Calculated properties

Compound & Symmetry & System & Theory & Remark & Result \\
\hline
MgHg$_{2}$SeTe$_{2}$ & No. 156 & shear strain of +1.5% between the [0001] and [11$\bar{2}$0] directions & PBE & - & E$_{strained}$ − E$_{unstrained}$ 0.270 meV atom⁻¹; τ 0.171 GPa \\
TiSnS4 & Imma & +0.5% uniaxial strain along [001] & LDA & - & E$_{strained}$ − E$_{unstrained}$ 0.077 meV atom⁻¹; applied uniaxial stress (σ > 0 for tension) 0.249 GPa \\
ordered Mg$_{0.5}$Zn$_{0.5}$O & No. 156 & biaxial ε$_{∥}$ = +1.6%, (0001) plane & MACE-MPA-0 (machine-learned potential) & - & E$_{strained}$ − E$_{unstrained}$ 3.950 meV atom⁻¹; mean biaxial stress (tension positive) 3.063 GPa \\
PdSeS & No. 29 & biaxial ε$_{∥}$ = -1.5%, (001) plane & rVV10 & - & E$_{strained}$ − E$_{unstrained}$ 3.606 meV atom⁻¹; mean biaxial stress (tension positive) -1.839 GPa \\
AlCu & P-6m2 & -2% uniaxial strain along [1-100] & MACE-MPA-0 (machine-learned potential) & - & E$_{strained}$ − E$_{unstrained}$ 2.176 meV atom⁻¹; applied uniaxial stress (σ > 0 for tension) -2.620 GPa \\
zinc hexafluorostannate & No. 6 & biaxial ε$_{∥}$ = -1%, (100) plane & PBE+D3(BJ) & - & E$_{strained}$ − E$_{unstrained}$ 0.779 meV atom⁻¹; mean biaxial stress (tension positive) -0.945 GPa \\
CuNi$_{3}$In$_{2}$ & No. 187 & +1% equibiaxial strain in (0001), other strain components zero & SevenNet-l3i5 (machine-learned potential) & - & E$_{strained}$ − E$_{unstrained}$ 2.634 meV atom⁻¹; mean biaxial stress (tension positive) 2.575 GPa \\
ordered Ba$_{0.5}$Sr$_{0.5}$TiO$_{3}$ & No. 99 & biaxial ε$_{∥}$ = -1.6%, (001) plane & rigid-ion Morse (force field) & doubtful & E$_{strained}$ − E$_{unstrained}$ 4.845 meV atom⁻¹; mean biaxial stress (tension positive) -3.982 GPa \\
Ta2V3Si & P63/mmc & +4.5% biaxial strain in the (0001) plane & r²SCAN & doubtful & E$_{strained}$ − E$_{unstrained}$ 42.67 meV atom⁻¹ \\
Fe2SeTe & P-6m2 & -1.5% uniaxial strain along [1-100] & SevenNet-l3i5 (machine-learned potential) & - & E$_{strained}$ − E$_{unstrained}$ 1.279 meV atom⁻¹; applied uniaxial stress (σ > 0 for tension) -1.616 GPa \\
InGa2N3 & P63mc & +2% uniaxial strain along [11-20] & PBEsol & - & E$_{strained}$ − E$_{unstrained}$ 3.110 meV atom⁻¹; applied uniaxial stress (σ > 0 for tension) 4.164 GPa \\
HfTaSi$_{4}$ & No. 22 & shear strain of +3.6% between the [100] and [010] directions & PET-OMat-S (machine-learned potential) & - & E$_{strained}$ − E$_{unstrained}$ 6.393 meV atom⁻¹; τ 3.685 GPa \\
titanium monosilicide & No. 65 & biaxial ε$_{∥}$ = +2%, (100) plane & r²SCAN & doubtful & E$_{strained}$ − E$_{unstrained}$ 6.887 meV atom⁻¹ \\
ordered BiBr$_{1.5}$I$_{1.5}$ & - & freestanding sheet, uniaxial ΔL/L$_{0}$ = +1.2% along the in-plane direction orthogonal to a shortest lattice vector & PET-OMat-S (machine-learned potential) & - & E$_{strained}$ − E$_{unstrained}$ 0.277 meV atom⁻¹; 2D uniaxial stress σ (positive in tension) 0.113 N/m \\
WNbTe4 & - & isolated sheet, uniaxial strain ε_xx = +2%, x ∥ shortest lattice vector & LDA & - & E$_{strained}$ − E$_{unstrained}$ 3.058 meV atom⁻¹; 2D uniaxial stress σ (positive in tension) 1.515 N/m \\
matlockite-type BaFBr & P4/nmm & -1.2% uniaxial strain along [110] & PBEsol & - & E$_{strained}$ − E$_{unstrained}$ 0.681 meV atom⁻¹; applied uniaxial stress (σ > 0 for tension) -0.663 GPa \\